DFT results

CaSn(BO3)2 (R-3); DFT (r2SCAN); average net Bader charge per Ca atom: 1.67 e; average net Bader charge per Sn atom: 2.66 e; average net Bader charge per B atom: 2.42 e; average net Bader charge per O atom: -1.53 e
Ti7Cl16 (P21/c); r2SCAN+U; average net Bader charge per Ti atom: 1.66 e; average net Bader charge per Cl atom: -0.73 e
NiIrB (Fdd2); DFT (r2SCAN); average net Bader charge per Ni atom: 0.26 e; average net Bader charge per Ir atom: -0.44 e; average net Bader charge per B atom: 0.18 e
La4NS3 (I4/mmm, tetragonal); DFT (r2SCAN); average net Bader charge per La atom: 1.62 e; average net Bader charge per N atom: -1.86 e; average net Bader charge per S atom: -1.54 e
RbBa4P3O (I4/mcm, tetragonal); r2SCAN+rVV10; average net Bader charge per Rb atom: 0.68 e; average net Bader charge per Ba atom: 1.32 e; average net Bader charge per P atom: -1.51 e; average net Bader charge per O atom: -1.43 e
Eu5Si3 (I4/mcm, tetragonal); DFT (r2SCAN); average net Bader charge per Eu atom: 1.10 e; average net Bader charge per Si atom: -1.84 e
Sc3Zn9Ga2 (Immm, orthorhombic); DFT (r2SCAN); average net Bader charge per Sc atom: 1.54 e; average net Bader charge per Zn atom: -0.43 e; average net Bader charge per Ga atom: -0.39 e
BaLaZn2Ge2 (P-3m1, trigonal); DFT (r2SCAN); average net Bader charge per Ba atom: 1.25 e; average net Bader charge per La atom: 1.50 e; average net Bader charge per Zn atom: -0.22 e; average net Bader charge per Ge atom: -1.15 e
Co4SbAs3 (Pm, monoclinic); DFT (r2SCAN); average net Bader charge per Co atom: 0.10 e; average net Bader charge per Sb atom: 0.30 e; average net Bader charge per As atom: -0.23 e
Bi3Te2Cl10 (P-1); r2SCAN+rVV10; average net Bader charge per Bi atom: 1.76 e; average net Bader charge per Te atom: 0.39 e; average net Bader charge per Cl atom: -0.60 e
Ba4CaNb3O12 (Im-3m, cubic); DFT (r2SCAN); average net Bader charge per Ba atom: 1.59 e; average net Bader charge per Ca atom: 1.54 e; average net Bader charge per Nb atom: 2.71 e; average net Bader charge per O atom: -1.34 e
Ni2InP (Pmmn, orthorhombic); DFT (r2SCAN); average net Bader charge per Ni atom: -0.06 e; average net Bader charge per In atom: 0.48 e; average net Bader charge per P atom: -0.37 e
MnFe3Al2 (Cmmm, orthorhombic); DFT (r2SCAN); average net Bader charge per Mn atom: -0.21 e; average net Bader charge per Fe atom: -0.64 e; average net Bader charge per Al atom: 1.06 e
apatite-type Ba5Os3O15Cl; DFT (r2SCAN); average net Bader charge per Ba atom: 1.66 e; average net Bader charge per Os atom: 2.63 e; average net Bader charge per Cl atom: -0.83 e; average net Bader charge per O atom: -1.03 e
V2WRu (Fm-3m, cubic); DFT (r2SCAN); average net Bader charge per V atom: 0.96 e; average net Bader charge per W atom: -0.63 e; average net Bader charge per Ru atom: -1.28 e
La4PtAl (P2_1/m, monoclinic); DFT (r2SCAN); average net Bader charge per La atom: 0.92 e; average net Bader charge per Pt atom: -2.08 e; average net Bader charge per Al atom: -1.61 e
Cs2RbAlCl6 (Fm-3m, cubic); r2SCAN+rVV10; average net Bader charge per Cs atom: 0.89 e; average net Bader charge per Rb atom: 0.85 e; average net Bader charge per Al atom: 2.48 e; average net Bader charge per Cl atom: -0.85 e
perovskite SrOsO3 (Pnma, orthorhombic); DFT (r2SCAN); average net Bader charge per Sr atom: 1.63 e; average net Bader charge per Os atom: 1.98 e; average net Bader charge per O atom: -1.20 e
MoHC2O3Cl6 (P-1, triclinic); r2SCAN+U+rVV10; average net Bader charge per Mo atom: 2.30 e; average net Bader charge per H atom: 0.63 e; average net Bader charge per C atom: 1.09 e; average net Bader charge per O atom: -1.04 e; average net Bader charge per Cl atom: -0.33 e
Bi3TaO7 (C2221); DFT (r2SCAN); average net Bader charge per Bi atom: 1.98 e; average net Bader charge per Ta atom: 3.02 e; average net Bader charge per O atom: -1.28 e
Ba2Ga3Al (Fmmm); DFT (r2SCAN); average net Bader charge per Ba atom: 1.23 e; average net Bader charge per Ga atom: -0.98 e; average net Bader charge per Al atom: 0.48 e
TiV2C (Cmcm); DFT (r2SCAN); average net Bader charge per Ti atom: 1.15 e; average net Bader charge per V atom: 0.36 e; average net Bader charge per C atom: -1.88 e
AgTa3S6 (P6_3/mcm, hexagonal); DFT (r2SCAN); average net Bader charge per Ag atom: 0.57 e; average net Bader charge per Ta atom: 1.80 e; average net Bader charge per S atom: -1.00 e
Si clathrate V; DFT (r2SCAN); average net Bader charge per Si atom: 0.00 e